Calculated properties

compound; symmetry; functional; remark; formation energy [eV per atom]
hafnium vanadium tantalum carbide (Hf₂VTa₆C₆); Immm, #71; PBEsol; -; -0.65
LuSc2CuO6; P-1; PBEsol; -; -2.79
yttrium scandium rhodium telluride (YSc₃Rh₄Te₄); P4̄3m, #215; MACE-MPA-0+D3(BJ) (machine-learned potential); -; -1.09
lanthanum ruthenium telluride (La₃RuTe); C2/m, #12; PBEsol; -; -0.72
Hf-Mn-Pd compound HfMnPd₆; P6₃/mmc, #194; r2SCAN; doubtful: it includes the strain energy of another functional's geometry; -0.62
Hg₃SeTe₃Zn; Pmm2, #25; PBEsol; -; -0.22
BaZn2Al; R-3m; GAM; doubtful: it includes the strain energy of another functional's geometry; 0.22
ordered Si₁.₅Ge₀.₅C; Pmn2₁, #31; vdW-DF3-opt2; doubtful: it includes the strain energy of another functional's geometry; 0.05
PdAu2Al6; Immm; r2SCAN; -; -0.54
iridium indium oxide (IrIn₂O₆); P4₂/mnm, #136; HSE06; doubtful: it includes the strain energy of another functional's geometry; -1.05
Nb3Ru4Al; P4/mmm; HSE06; doubtful: it includes the strain energy of another functional's geometry; -0.57
zirconium titanium nitride (ZrTi₆N₇); I4/mmm, #139; PET-OMat-S (machine-learned potential); -; -1.75
Cs2MgCl4; I4/mmm; LDA; -; -2.37
Ca-Sc-Pt-Ga compound CaScPt₂Ga₂; P3̄m1, #164; PET-OMAD-S (machine-learned potential); -; -0.96
MgS₂Se₂Zn₃; Cmm2, #35; PET-OMat-S (machine-learned potential); -; -0.89
C₂S₃SeTa₄; Pm, #6; rVV10; -; -0.93
Ti6AuGa5; Immm; PBEsol; -; -0.53
magnesium mercury zinc selenide (MgHgZn₂Se₄); I4̄, #82; r2SCAN; -; -0.84
Co-Pd-Ni compound Co₄Pd₂Ni; R3m, #160; r2SCAN; -; 0.07
barium copper gallium germanide (Ba₂CuGa₃Ge₄); P4̄m2, #115; r2SCAN; -; -0.39
nickel platinum fluoride (Ni₂PtF₈); C2/m, #12; HSE06; not the ground state; -1.96
FGeSr; R3̄m, #166; PBEsol; -; -2.20
molybdenum aluminum carbide (Mo₂AlC); R3m, #160; HSE06; doubtful: it includes the strain energy of another functional's geometry; -0.18
AlGaHf₂Sb₄Zr₁₀; Imm2, #44; PET-OMAD-S (machine-learned potential); -; -0.63